First-principles data

When a (111) slab of α′-Ag3In (9.8 Å thick film) is calculated with DFT-PBE, the workfunction is 4.4 eV.
We ran DFT (r2SCAN) on a (0001) slab of W3Re [R-3m] (4.5 Å thick film) and found that its workfunction is 4.1 eV.
We ran DFT-PBE on a (010) slab of NiAgCu2 [P2_1/m] (4.0 Å thick film) and found that its workfunction is 4.1 eV.
When the (110) surface of Ni2Au3Al3 [P4mm] (9.2 Å film) is calculated with DFT-PBE, the workfunction is 4.6 eV.
We ran DFT-PBEsol on the (100) surface of ScAuGe [P4/nmm] (9.5 Å film) and found that its workfunction is 3.8 eV.
When a (0001) slab of Pr [P6_3/mmc] (5.6 Å thick film) is calculated with DFT-PBEsol, the workfunction is 3.5 eV. As measured, Pr (hexagonal, P63/mmc) has a work function of 2.7 eV (photoelectric).
When a (110) slab of MnCoPtNi [Pmm2] (4.3 Å thick film) is calculated with DFT-PBEsol, the workfunction is 5.0 eV.
We ran DFT-PBE on a (100) slab of TaMnSi4 [C2/m] (11.7 Å thick film) and found that its workfunction is 4.6 eV.
When a (100) slab of NbMoAs2 [Imm2] (5.0 Å thick film) is calculated with DFT (r2SCAN), the workfunction is 4.5 eV.
When a (110) slab of CsCl-type AlRu (8.5 Å thick film) is calculated with DFT (r2SCAN), the workfunction is 4.7 eV.
When a (101) slab of L10 TiGa (9.1 Å thick film) is calculated with DFT-PBE, the workfunction is 4.3 eV.
When the (001) surface of VO2 [Pnma] (4.2 Å film) is calculated with DFT-PBEsol, the workfunction is 4.5 eV. In experiments on VO2 (P21/c), the work function is 4.81 eV.